Calculated properties

compound	symmetry	functional	result	observed
Sn2PdLaSi	I4mm	r²SCAN	DOS within ~0.2 eV of EF 0.244 states/eV per atom	-
SnAu2Y2	Immm	r²SCAN	DOS within ~0.2 eV of EF 0.668 states/eV per atom; direction-averaged ωp 4.252 eV; directionally averaged resistivity–mean free path product 16.27 10⁻¹⁶ Ω m²	-
VPdNi2Ge2	P4mm	r²SCAN	DOS within ~0.2 eV of EF 0.864 states/eV per atom	-
NiAs-type CrTe	-	optB86b-vdW	DOS within ~0.2 eV of EF 0.682 states/eV per atom; spin polarization around the Fermi energy 39.49 %; max. atomic spin moment ms 3.422 μB	ordered moment = 2.45 μB (NiAs type, for Cr)